Relaxed structures from a DFT study of the etch step (*Ge)3GeCl + HCl(g) → (*Ge)2GeCl2 + *GeH (HCl breaking the Ge-Ge back bond) on Ge(111), with one H on each top Ge atom

They can include metastable forms, forms that only their symmetry keeps from distorting, and reference structures, such as a clean host or a free molecule. Many lattices were held, and may come from another functional. Learned potentials proposed many of the starting structures, and made any amorphous part.

A slab (2 Cl, 54 Ge and 18 H atoms), relaxed in r2SCAN+rVV10 with the first 27 atoms held:
74
Lattice="11.9997 0 0 -5.9999 10.3921 0 0 0 27.5" pbc="T T F"
H 0 0 6
H 4 0 6
H 8 0 6
H -2 3.464 6
H 2 3.464 6
H 6 3.464 6
H -4 6.928 6
H 0 6.928 6
H 4 6.928 6
Ge 0 0 7.541
Ge 4 0 7.541
Ge 8 0 7.541
Ge -2 3.464 7.541
Ge 2 3.464 7.541
Ge 6 3.464 7.541
Ge -4 6.928 7.541
Ge 0 6.928 7.541
Ge 4 6.928 7.541
Ge 0 2.309 8.358
Ge 4 2.309 8.358
Ge 8 2.309 8.358
Ge -2 5.773 8.358
Ge 2 5.773 8.358
Ge 6 5.773 8.358
Ge -4 9.237 8.358
Ge 0 9.237 8.358
Ge 4 9.237 8.358
Ge 0.001 2.31 10.794
Ge 4.002 2.303 10.794
Ge 8 2.313 10.797
Ge -2.002 5.771 10.798
Ge 2.001 5.771 10.795
Ge 6.007 5.769 10.798
Ge -3.993 9.239 10.794
Ge 0 9.237 10.792
Ge 4.001 9.24 10.795
Ge 2.002 1.155 11.616
Ge 6.004 1.151 11.615
Ge 10.001 1.156 11.613
Ge 0.002 4.618 11.615
Ge 4.005 4.614 11.607
Ge 8.003 4.617 11.636
Ge -1.994 8.08 11.616
Ge 2.003 8.081 11.608
Ge 6.005 8.082 11.603
Ge 6.036 8.1 14.047
Ge 2.007 1.153 14.06
Ge 6.004 1.152 14.058
Ge 10.005 1.155 14.057
Ge 0.003 4.615 14.059
Ge 4.008 4.585 14.052
Ge 8.003 4.62 14.084
Ge -1.99 8.084 14.058
Ge 1.98 8.093 14.054
Ge 4.013 6.925 14.737
Ge 0.005 0.005 14.855
Ge 8.007 0.003 14.851
Ge -1.993 3.46 14.859
Ge 2.002 3.462 14.855
Ge 6.008 3.454 14.859
Ge -3.985 6.932 14.856
Ge 0.002 6.919 14.857
Ge -1.992 10.389 14.852
H 5.982 3.439 16.404
H -1.98 3.452 16.407
H 2.019 3.458 16.402
H 0.01 6.93 16.404
H -3.989 6.963 16.4
H -5.985 10.378 16.402
H -1.99 10.386 16.401
H 2.004 10.382 16.398
Cl 3.99 6.939 16.964
H 5.784 5.887 18.003
Cl 6.76 5.337 18.65

A slab (2 Cl, 54 Ge and 18 H atoms), relaxed in r2SCAN+rVV10 with the first 27 atoms held:
74
Lattice="11.9997 0 0 -5.9999 10.3921 0 0 0 27.5" pbc="T T F"
H 0 0 6
H 4 0 6
H 8 0 6
H -2 3.464 6
H 2 3.464 6
H 6 3.464 6
H -4 6.928 6
H 0 6.928 6
H 4 6.928 6
Ge 0 0 7.541
Ge 4 0 7.541
Ge 8 0 7.541
Ge -2 3.464 7.541
Ge 2 3.464 7.541
Ge 6 3.464 7.541
Ge -4 6.928 7.541
Ge 0 6.928 7.541
Ge 4 6.928 7.541
Ge 0 2.309 8.358
Ge 4 2.309 8.358
Ge 8 2.309 8.358
Ge -2 5.773 8.358
Ge 2 5.773 8.358
Ge 6 5.773 8.358
Ge -4 9.237 8.358
Ge 0 9.237 8.358
Ge 4 9.237 8.358
Ge 0.003 2.31 10.796
Ge 4.001 2.306 10.796
Ge 8 2.307 10.795
Ge -1.999 5.775 10.793
Ge 2.001 5.775 10.796
Ge 6 5.771 10.796
Ge -3.993 9.241 10.795
Ge -0.002 9.241 10.794
Ge 4.002 9.24 10.795
Ge 2.003 1.156 11.621
Ge 6.003 1.154 11.622
Ge 10.003 1.155 11.616
Ge 0.001 4.62 11.61
Ge 4 4.616 11.617
Ge 8.003 4.618 11.608
Ge -1.996 8.082 11.62
Ge 2.001 8.085 11.608
Ge 6.006 8.082 11.606
Ge 0 4.618 14.05
Ge 8.003 4.617 14.047
Ge 2.002 1.156 14.064
Ge 6.003 1.151 14.065
Ge 10.002 1.153 14.059
Ge 4.002 4.578 14.067
Ge -1.998 8.085 14.065
Ge 1.972 8.094 14.053
Ge 6.03 8.096 14.051
Ge 4.004 6.924 14.736
Ge -1.997 3.464 14.843
Ge 0.002 0.004 14.854
Ge 4.002 0.001 14.853
Ge 8.006 0.001 14.857
Ge 1.986 3.46 14.86
Ge 6.021 3.458 14.855
Ge -3.992 6.919 14.851
Ge -0.004 6.919 14.857
H 4.005 -0.001 16.402
H -1.994 3.469 16.391
H 1.975 3.46 16.404
H 6.04 3.46 16.399
H 0.009 6.919 16.404
H 8.002 6.917 16.399
H -5.992 10.384 16.401
H 2.008 10.382 16.404
Cl 4.008 6.982 16.963
H 4.011 4.91 17.97
Cl 4.01 3.789 18.616

A slab (2 Cl, 54 Ge and 18 H atoms), relaxed in r2SCAN+rVV10 with the first 27 atoms held:
74
Lattice="11.9997 0 0 -5.9999 10.3921 0 0 0 27.5" pbc="T T F"
H 0 0 6
H 4 0 6
H 8 0 6
H -2 3.464 6
H 2 3.464 6
H 6 3.464 6
H -4 6.928 6
H 0 6.928 6
H 4 6.928 6
Ge 0 0 7.541
Ge 4 0 7.541
Ge 8 0 7.541
Ge -2 3.464 7.541
Ge 2 3.464 7.541
Ge 6 3.464 7.541
Ge -4 6.928 7.541
Ge 0 6.928 7.541
Ge 4 6.928 7.541
Ge 0 2.309 8.358
Ge 4 2.309 8.358
Ge 8 2.309 8.358
Ge -2 5.773 8.358
Ge 2 5.773 8.358
Ge 6 5.773 8.358
Ge -4 9.237 8.358
Ge 0 9.237 8.358
Ge 4 9.237 8.358
Ge 0.003 2.31 10.796
Ge 4.001 2.304 10.793
Ge 7.998 2.31 10.796
Ge -2.002 5.772 10.797
Ge 2.002 5.776 10.794
Ge 6.003 5.77 10.797
Ge -3.995 9.24 10.794
Ge -0.002 9.238 10.793
Ge 3.999 9.235 10.793
Ge 2.002 1.155 11.62
Ge 6.002 1.152 11.618
Ge 10.001 1.152 11.607
Ge 0.004 4.62 11.611
Ge 4.001 4.613 11.607
Ge 8.002 4.616 11.629
Ge -1.997 8.081 11.616
Ge 1.999 8.084 11.613
Ge 6.004 8.082 11.604
Ge 10 1.142 14.049
Ge 6.024 8.095 14.047
Ge 2.003 1.156 14.064
Ge 5.999 1.153 14.061
Ge 0.01 4.625 14.054
Ge 4.002 4.592 14.051
Ge 7.989 4.623 14.078
Ge -2 8.084 14.059
Ge 1.981 8.092 14.059
Ge 0.003 0.003 14.849
Ge -1.992 3.458 14.814
Ge 4.007 6.925 14.76
Ge 8.001 0.002 14.856
Ge 1.999 3.463 14.857
Ge 5.998 3.455 14.864
Ge -3.995 6.933 14.86
Ge -0.004 6.927 14.857
Ge -1.998 10.39 14.852
H 8.008 0.002 16.403
H -1.947 3.43 16.373
H 5.978 3.444 16.408
H 2.005 3.466 16.404
H 0.001 6.924 16.405
H -3.996 6.957 16.404
H -5.998 10.388 16.396
H -1.994 10.387 16.401
Cl 4.021 6.922 16.957
H 8.845 4.129 17.549
Cl 8.031 4.611 18.423

A slab (2 Cl, 54 Ge and 18 H atoms), relaxed in r2SCAN+rVV10 with the first 27 atoms held:
74
Lattice="11.9997 0 0 -5.9999 10.3921 0 0 0 27.5" pbc="T T F"
H 0 0 6
H 4 0 6
H 8 0 6
H -2 3.464 6
H 2 3.464 6
H 6 3.464 6
H -4 6.928 6
H 0 6.928 6
H 4 6.928 6
Ge 0 0 7.541
Ge 4 0 7.541
Ge 8 0 7.541
Ge -2 3.464 7.541
Ge 2 3.464 7.541
Ge 6 3.464 7.541
Ge -4 6.928 7.541
Ge 0 6.928 7.541
Ge 4 6.928 7.541
Ge 0 2.309 8.358
Ge 4 2.309 8.358
Ge 8 2.309 8.358
Ge -2 5.773 8.358
Ge 2 5.773 8.358
Ge 6 5.773 8.358
Ge -4 9.237 8.358
Ge 0 9.237 8.358
Ge 4 9.237 8.358
Ge 0.004 2.312 10.797
Ge 4.002 2.304 10.795
Ge 7.998 2.307 10.794
Ge -1.996 5.774 10.796
Ge 1.998 5.774 10.795
Ge 6.005 5.773 10.794
Ge -3.995 9.242 10.797
Ge -0.003 9.243 10.795
Ge 4.003 9.239 10.795
Ge 2.002 1.158 11.624
Ge 6.003 1.154 11.627
Ge 10.002 1.156 11.609
Ge 0.003 4.619 11.622
Ge 4.002 4.616 11.6
Ge 8.005 4.616 11.607
Ge -1.995 8.082 11.622
Ge 2.001 8.085 11.605
Ge 6.005 8.082 11.612
Ge 10.002 1.157 14.049
Ge 4.006 4.588 14.044
Ge 8.005 4.617 14.047
Ge 1.978 8.096 14.049
Ge 2.006 1.156 14.068
Ge 6.003 1.15 14.072
Ge 0.006 4.618 14.066
Ge -1.994 8.083 14.065
Ge 6.039 8.101 14.061
Ge 4.009 6.927 14.727
Ge -1.997 3.463 14.847
Ge 6.013 3.462 14.85
Ge 0 0.013 14.851
Ge 8.012 0.002 14.853
Ge 2.005 3.464 14.859
Ge -3.985 6.915 14.854
Ge 0.003 6.923 14.862
Ge -1.998 10.389 14.86
H -0.006 0.021 16.395
H 2.022 3.468 16.406
H 6.009 3.474 16.398
H 10 3.458 16.396
H -3.979 6.9 16.398
H 0.015 6.932 16.408
H -1.995 10.383 16.408
H 2.017 10.382 16.4
Cl 3.969 6.89 16.954
H 5.746 7.96 17.961
Cl 6.717 8.526 18.6

A slab (2 Cl, 54 Ge and 18 H atoms), relaxed in r2SCAN+rVV10 with the first 27 atoms held:
74
Lattice="11.9997 0 0 -5.9999 10.3921 0 0 0 27.5" pbc="T T F"
H 0 0 6
H 4 0 6
H 8 0 6
H -2 3.464 6
H 2 3.464 6
H 6 3.464 6
H -4 6.928 6
H 0 6.928 6
H 4 6.928 6
Ge 0 0 7.541
Ge 4 0 7.541
Ge 8 0 7.541
Ge -2 3.464 7.541
Ge 2 3.464 7.541
Ge 6 3.464 7.541
Ge -4 6.928 7.541
Ge 0 6.928 7.541
Ge 4 6.928 7.541
Ge 0 2.309 8.358
Ge 4 2.309 8.358
Ge 8 2.309 8.358
Ge -2 5.773 8.358
Ge 2 5.773 8.358
Ge 6 5.773 8.358
Ge -4 9.237 8.358
Ge 0 9.237 8.358
Ge 4 9.237 8.358
Ge -0.045 9.265 10.741
Ge 0.01 2.304 10.796
Ge 3.995 2.343 10.817
Ge 8.017 2.308 10.794
Ge -1.992 5.759 10.794
Ge 2.007 5.778 10.802
Ge 6.016 5.764 10.822
Ge -4.031 9.227 10.816
Ge 4.001 9.227 10.802
Ge 1.94 8.117 11.5
Ge 10.017 1.143 11.618
Ge 2.011 1.15 11.627
Ge 6.004 1.159 11.567
Ge 0.017 4.61 11.617
Ge 8.019 4.607 11.647
Ge -2.002 8.078 11.563
Ge 4.015 4.657 11.706
Ge 5.976 8.051 11.705
Ge 1.931 8.121 13.898
Ge 6.067 1.083 13.981
Ge -1.905 8.061 13.977
Ge 2.058 1.125 14.07
Ge 10.056 1.123 14.062
Ge 0.053 4.584 14.061
Ge 8.052 4.588 14.098
H 3.266 7.35 14.056
Ge 4.077 4.52 14.196
Ge 6.127 8.068 14.194
Ge 0.059 6.898 14.808
Ge -1.925 10.348 14.808
Ge 2.055 10.353 14.812
Ge 0.058 0.002 14.902
Ge 6.1 3.323 14.861
Ge -1.941 3.428 14.858
Ge 2.027 3.418 14.905
Ge -3.827 6.911 14.859
Ge 4.61 6.58 15.474
H 0.041 6.975 16.349
H 0.05 0.061 16.449
H 6.138 3.132 16.389
H -1.93 3.423 16.407
H -3.642 6.975 16.387
H -1.897 10.33 16.357
H 1.98 10.329 16.353
H 1.97 3.394 16.451
Cl 3.122 7.44 16.847
Cl 5.883 5.84 17.137
